Sr3Fe2GeO9 (P-3m1) by r2SCAN+U (remark: metallic, and in good metals electrons carry most of the heat) -> B/G ratio 1.50, longitudinal sound velocity 7.27 km/s, transverse sound velocity 4.32 km/s, mean sound velocity v_m 4.78 km/s, Debye characteristic temperature 634 K, minimum lattice thermal conductivity 1.8 W m-1 K-1
Hf₉Mo₄Ge (No. 194) by DFT (r2SCAN) -> bulk modulus B 144 GPa
TaPd₄Cu₅ (No. 2) by DFT (r2SCAN) -> ħω_p 3.77 eV, square root of the mean-square Fermi velocity 4.27 ×10⁵ m/s, ρλ 15.9 ×10⁻¹⁶ Ω m², minimum plasma frequency 3.29 eV, ω_p,max 4.52 eV, ρλ product along the best axis 11.0 ×10⁻¹⁶ Ω m²
PbNiMo₂O₈ (No. 164) by r2SCAN+U shifted to the HSE06 gap -> energy at which direct absorption first reaches 1 per micrometre 4.52 eV, computed absorption onset relative to the band gap 0.05 eV, energy at which direct absorption first reaches 10 per micrometre 4.74 eV, absorption coefficient at 589 nm from direct transitions 0.00 per μm, photovoltaic efficiency limit of a 0.5 μm film from direct optical transitions 0.0 %